DFT results

| crystal | symmetry | case | theory | result |
|---|---|---|---|---|
| MgO | P42/mnm | on the lattice of ZnO | r²SCAN | mean distance to the nearest neighbour 1.950 Å; mean distance from the Mg site to its 4 nearest neighbours 1.972 Å |
| CdPb3Te4 | Pm-3m, #221 | +2.4% biaxial strain in (001), no Poisson relaxation | PBEsol | mean distance to the nearest neighbour 3.170 Å; shortest distance from Cd to its first shell of neighbours 3.170 Å; longest distance from Cd to its first shell of neighbours 3.246 Å |
| potassium niobate | Amm2, #38 | -2.25% biaxial strain in (100), no Poisson relaxation | PBEsol | mean distance to the nearest neighbour 2.087 Å; shortest distance from O to its first shell of neighbours 1.907 Å; longest distance from O to its first shell of neighbours 1.983 Å |
| NbVO5 | Cm, #8 | strained +2.25% in shear between [010] and [100] | r²SCAN | mean distance to the nearest neighbour 1.765 Å; shortest distance from Nb to its first shell of neighbours 1.772 Å; longest distance from Nb to its first shell of neighbours 1.952 Å |
| LiYO2 | I4_1/amd, #141 | at the lattice parameters of LiInO2 | PBEsol | mean distance to the nearest neighbour 2.171 Å; mean distance from the Y site to its 6 nearest neighbours 2.191 Å |
| TaVO5 | P2_1/m, #11 | strained +1.12% in shear between [010] and [001] | PBE | mean distance to the nearest neighbour 1.796 Å; shortest distance from O to its first shell of neighbours 1.604 Å; longest distance from O to its first shell of neighbours 2.016 Å |
| ordered Hf0.75Zr0.25O2 | Pmm2, #25 | +1.6% biaxial strain in (100), no Poisson relaxation | PBEsol | mean distance to the nearest neighbour 2.061 Å; shortest distance from O to its first shell of neighbours 2.053 Å; longest distance from O to its first shell of neighbours 2.083 Å |
| Cs2ScTa2O8 | P4/mmm, #123 | at the lattice parameters of Cs2LaTa2O8 | PBE | mean distance to the nearest neighbour 2.308 Å; mean distance from the Sc site to its 12 nearest neighbours 2.635 Å |